[PBE0-D3(BJ) on r2SCAN+rVV10 geometries] amorphous-phase InGaZnO4, reaction Ga-O + HF → Ga-F + H-O of one molecule with one Ga-O bond, single 1.84 Å bond picked for low TS energy, attacked Ga 4-fold coordinated by O, leaving O 3-fold coordinated by Ga with its other bonds at 114° and 152° to this one (remark: the same calculation in r2SCAN+rVV10 missed its lab check on reaction energies; a learned potential made the glass; other bonds change too; the search is unsure in glasses with a metal; the molecule falls apart with no barrier; the attacked bond doesn't fully break): energy of the product minus that of the free molecule plus the empty glass = -0.68 eV
[r2SCAN+rVV10] bare β-Si3N4(0001), etch step *NH + HF(g) → F (on 1 Si) + *NH-H (HF splitting its H-F bond; once the site has reacted with 1 HF), 1.50 nm² cell (remark: the surface is metastable, as it has a lower form): N–H distance of the newly created bond at the product geometry = 1.03 Å
[DFT-PBEsol] cubic cobalt aluminide (CoAl) (space group Pm-3m, no. 221), isolated 1.4 nm thick (110) slab, conduction along [001] at 300 K, 7 atomic planes thick (remark: not checked against measurements): ballistic conductance per unit width at E − EF = -0.2 eV = 13.1 G₀/nm, ballistic conductance per unit width at E − EF = -0.1 eV = 12.6 G₀/nm, ballistic conductance per unit width at E − EF = +0.1 eV = 11.2 G₀/nm, ballistic conductance per unit width at E − EF = +0.2 eV = 11.4 G₀/nm
[rev-vdW-DF2] Sb_Ni substitutional defect 4.4 Å beneath the Ni-terminated (100) surface of δ-Ni2Si, unit cell with b < a < c (remark: this method missed its lab check on pure metals; the clean slab may be magnetic; run without spin, though it may be magnetic): E_sub (Sb from SbH3(g) − 3/2 H2(g), Ni to FM bulk Ni) = 2.25 eV
[r2SCAN on HSE06 geometries] beta-Ga2O3 (space group C2/m), interstitial O next to interstitial O, charge +1, spin 1/2, about C1 symmetry, nucleus: O with 1 O at 1.31 Å and 2 Ga at 2.03 to 2.08 Å, 1.31 Å from the atom with the most spin (remark: this charge is never the stable one): ¹⁷O quadrupole coupling constant = -13.2 MHz, net unpaired spin inside the atomic Voronoi polyhedron = 0.376 electrons
[r2SCAN+rVV10//rev-vdW-DF2] CH* → C* + H* on Ni(111) (remark: not checked against measurements): reaction energy for separately adsorbed reactants and products = 0.42 eV
[PBE0-D3(BJ)] gas-phase reaction SiH3(iBu) → SiH4 + Me2C=CH2: imaginary frequency of the transition state (absolute value) = 866 cm^-1, length of the C-H bond being cleaved at the first-order saddle point = 1.772 Å, length of the Si-C bond being cleaved at the first-order saddle point = 2.071 Å, TS Si-H bond distance (bond being made) = 1.575 Å
[PBE0-D3(BJ)//ωB97X-D3(BJ)] AlH(CH3)2 + SiH2Cl2 → Al(SiHCl2)(CH3)2 + H2 (silylation, gas phase) (remark: not checked against measurements): enthalpy of reaction at 298 K = -3.6 kJ mol⁻¹
[r2SCAN-D4//rev-vdW-DF2] solid W(C10H9)(allyl)(CO)2 (C10H9 has SMILES Cc1cc2cccc[c-]2c1), molecular solid, P21/c, 4 f.u. per primitive cell, assumed isostructural with the molybdenum analogue (remark: the same calculation in rev-vdW-DF2 missed its lab check on differences between like compounds): static-lattice sublimation energy = 107.4 kJ mol⁻¹, ΔH_subl at 298 K (est., static energy less 2RT) = 102.4 kJ mol⁻¹, D4 contribution to ΔE_sub (static) = 66.3 kJ mol⁻¹
[DFT-r2SCAN] amorphous In-Ga-Zn-O (In:Ga:Zn = 4:1:1), In atom (bonded to 5 O; 3.72 Å from the defect) at an O vacancy holding one H (charge +1; as H on metal; the missing O was bonded to 4 In; nearest metals In at 2.0 Å, In at 2.3 Å, In at 2.6 Å, In at 2.6 Å and In at 3.5 Å) (remark: such values missed their lab check, which had only other elements; a learned potential made the glass): indium-115 quadrupolar coupling C_Q = -86 MHz, quadrupolar asymmetry parameter ηQ = 0.59
[ωB97M-V/SMD//B3LYP-D4 with 12 explicit outer waters and a learned potential's vibrations] aqueous conversion of [Ta(C3H2O4)(OH)3(H2O)] (octahedral, singlet, ligand bound by 2 carboxyl O) to [Ta(C3H3O4)(OH)4(H2O)] (octahedral, singlet, ligand bound by 1 carboxyl O, protonated at carboxyl O), balanced by liquid water; ligand, in any protonation state: malonate (remark: not checked against measurements; unsure by about 10 kJ/mol): standard Gibbs energy change (ΔG°, 25 °C) = 18.0 kJ mol⁻¹
[a collision-limit estimate on CCSD(T)//PBE0-D3(BJ)] gas-phase reaction Ga(NEt2)3 → Ga(NEt2)2 + NEt2 (remark: not checked against measurements): log10 of an upper bound on the high-pressure rate constant in s⁻¹ at 200 °C = -14.5, log10 of an upper bound on the high-pressure rate constant in s⁻¹ at 300 °C = -8.3, log10 of an upper bound on the high-pressure rate constant in s⁻¹ at 400 °C = -4.0
[DD-PBE0 on r2SCAN geometries] additional sodium atom in the amorphous ZrO2 matrix, net charge +1, mean of the cells (remark: not checked against measurements; a learned potential made the glass; a lower path may be missing): migration energy barrier to a distance of 10 Å, referenced to the lowest site = 3.03 eV
[r2SCAN on r2SCAN+rVV10 geometries] OH-terminated α-cristobalite SiO2(101) bearing 4.9 single Si–OH groups per square nanometer, reacted GeH2 (turned into GeH3O (with OH from the slab, on Si)), θ = 0.61 nm⁻² (remark: other products may be lower): vacuum level (VL) shift due to the adsorbate, referenced to the adsorbate-free surface = 0.02 eV
[r2SCAN + Boltzmann transport with a constant relaxation time] LaCuGe2 (space group Cmcm), r2SCAN structure, axes c < a < b (remark: this method missed its lab check on Hall coefficients for a constant mean free path; the mean Hall coefficient's sign depends on the scattering that is assumed; so anisotropic that a polycrystal's value can lie far from the mean): ordinary Hall effect (OHE) coefficient in a weak a-axis magnetic field at 295 K (negative for electrons) = 1.55 ×10⁻¹⁰ m³/C, ordinary low-field Hall coefficient RH for B ∥ b at 295 K (negative for electrons) = 1.93 ×10⁻¹⁰ m³/C, low-field ordinary Hall coeff. (295 K, B ∥ c, n-type negative) = 0.142 ×10⁻¹⁰ m³/C, directional mean of the ordinary Hall coefficient for ωcτ ≪ 1 at 295 K (RH < 0 for electrons) = 1.21 ×10⁻¹⁰ m³/C
[r2SCAN on HSE06 geometries] silicon (Si), substitutional Zn complexed with substitutional Al (Zn_Si–Al_Si), charge 0, spin 1/2, about Cs symmetry, nucleus: Si with 3 Si at 2.34 to 2.37 Å and 1 Al at 2.41 Å, 4.52 Å from the atom with the most spin, mean of 2 alike (remark: the cell is far too small for this state): net unpaired spin inside the atomic Voronoi polyhedron = 0.022 electrons